Compound	Symmetry	Theory	DOS(E_F) [per eV per atom]
Sn3Pd5Ca2	Cmc21, No. 36	r²SCAN	0.37